DFT results

| crystal | space group | system | theory | remark | result |
|---|---|---|---|---|---|
| trigonal Cd2MgO3 | P-3m1 | +1.5% biaxial strain in the (0001) plane | M08-HX | - | computed smallest direct gap 5.288 eV |
| monoclinic Pd2Mg3Ca2 | C2/m | -1% biaxial strain in the (001) plane | PET-OMat-S (machine-learned potential) | - | energy relative to the unstrained cell 0.836 meV/atom; mean in-plane stress, positive in tension -0.597 GPa |
| tetragonal AuPtPd2 | P4/mmm | on the lattice of Pd2CoAu | r2SCAN meta-GGA | - | density of states within about 0.2 eV of the Fermi level 1.394 states/eV per atom; mean Fermi velocity 2.905 10⁵ m/s |
| cubic Pb4GeSn3 | P-43m | - | r2SCAN meta-GGA | - | lowest optical phonon at the zone centre (negative if imaginary) 21.67 cm⁻¹ |
| orthorhombic ruthenium dinitride | Pnnm | - | HSE06 hybrid DFT | - | lowest optical phonon at the zone centre (negative if imaginary) 157.5 cm⁻¹ |
| CoNiZnSn | F-43m | - | DFT-LDA | - | net magnetic moment 0.00 μB per atom |
| trigonal Zn2NaRbP2 | P-3m1 | - | GAM | - | mean electron effective mass 0.16 electron masses |
| trigonal Li4Se3S | P3m1 | +1.8% shear strain between [0001] and [11-20] | HSE06 hybrid DFT | without LO-TO splitting | highest zone-center phonon frequency 376 cm⁻¹ |
| Co2AgAl | P3m1 | +2% uniaxial strain along [1-100] | DFT (PBEsol) | without LO-TO splitting | highest zone-center phonon frequency 326 cm⁻¹ |
| NaAgZnS2 | P3m1 | - | PET-OMat-S (machine-learned potential) | - | lowest optical phonon at the zone centre (negative if imaginary) 39.05 cm⁻¹ |
| Sc2HfCu | P4/mmm | - | HSE06 hybrid DFT | doubtful: it includes the strain energy of another functional's geometry | formation energy -0.09 eV per atom |
| tetragonal Mo5V3 | P4/mmm | -1% biaxial strain in the (001) plane | r2SCAN meta-GGA | - | volume 14.5 Å³ per atom |